Simulation summary

[DD-r2SCAN] zinc-blende SZn [F4̄3m], Ag dopant on a Zn site complexed with a H interstitial (Ag_Zn–Hᵢ), in its lowest form at each charge (remark: the pair may not be bound; not checked against measurements): lowest principal elastic dipole moment at charge -2 and E_F = E_v (positive sign: defect expands the lattice) = 5.0 eV, elastic dipole P_mid (intermediate eigenvalue, positive for outward expansion of the crystal), charge -2, E_F = VBM = 6.4 eV, most positive principal value of the elastic dipole tensor for charge state -2, Fermi level pinned at the VBM (positive for an expansive defect) = 7.9 eV
[r2SCAN meta-GGA] a Si vacancy with added H near the interface of SiO2 on 4H-SiC(11-20), 2.3 Å into the 4H-SiC from interface 1 (remark: one site in one model; the same calculation in HSE06 missed its lab check): thermodynamic charge-state transition energy (-1/-2) measured from the valence band top of 4H-SiC = 2.08 eV
[DD-PBE0 on HSE06 geometries] tetragonal SrTiO3 [I4/mcm], Ni on Ti's site, charge -1, spin 1/2, about C1 symmetry, nucleus: Ni with 6 O at 1.90 to 2.06 Å, part of the defect and with the most spin (remark: not checked against measurements; some of the distortion may be the host's own): eQV_zz/h for ⁶¹Ni = -42.3 MHz
[HISS] Ga vacancy near the Al₂O₃/As-terminated In₀.₅Ga₀.₅As(001) interface, 2.4 Å into the In0.5Ga0.5As from interface 1, the upper As-terminated (001) face of In0.5Ga0.5As against Al2O3, at a site bonded to 4 As (remark: one site in one model; the defect moves or rebonds away from this site; includes a wider rearrangement of the stack; not converged with the cell's size; the same calculation in HSE06 missed its lab check): (+1/-1) charge transition level above the VBM of In₀.₅Ga₀.₅As = 0.18 eV
[DFT (PBEsol)] antipolar orthorhombic (Pbca) Hf₀.₅Zr₀.₅O₂ doped with 6.25 cat.% Mg, charge-compensated by oxygen vacancies on 3.12% of the O sites, clamped to the polar phase's (001) plane at 0% biaxial strain, in its own lowest orientation, one quasi-random Hf15Zr15Mg2O62 cell (remark: not checked against measurements): ΔE relative to the polar Pca2_1 film = -9.6 meV per formula unit
[r2SCAN molecular dynamics] tetragonal α-cristobalite SiO₂(101) with single silanols (4.9 per square nanometre) and 2.5 added HF per square nanometre, one impact of a neutral 50 eV Ar atom, incident along the normal, aimed at a point 0.1 Å from the highest Si atom, on a line that passes 0.65 Å from F 0.4 Å above the top and 0.10 Å from Si 1.1 Å below the top, slab at 0 K, depths below the host's highest atom, negative above it (remark: one trajectory, not a mean): instantaneous penetration depth of the projectile at 26.1 fs = -0.44 Å, instantaneous penetration depth of the projectile at 35.7 fs = 0.01 Å, instantaneous penetration depth of the projectile at 63.4 fs = -0.01 Å, instantaneous penetration depth of the projectile at 105.4 fs = -0.67 Å, instantaneous penetration depth of the projectile at 153.4 fs = -1.92 Å, instantaneous penetration depth of the projectile at 186.4 fs = -2.87 Å
[harmonic transition-state theory on r2SCAN+rVV10//rev-vdW-DF2] the reaction HfH(NH2)F* → Hf(NH2)F* + H* on Hf/N-terminated HfN(100) (remark: the same calculation in rev-vdW-DF2 missed its lab check on barriers): log10(k_f/s⁻¹) at 200 °C = 6.3, log10(k_f/s⁻¹) at 300 °C = 7.5, log10(k_f/s⁻¹) at 400 °C = 8.4, log10 of the reverse rate coefficient in s⁻¹ per surface site at 300 °C, for unit coverages of the reacting species = 9.2
[r2SCAN + T-matrix] 4H-CSi, Zn interstitial (Znᵢ), 4H polytype, neutral (remark: not checked against measurements): frequency of the lowest phonon-scattering resonance, sharp or broad, determined from scattering phase shifts = 2.8 THz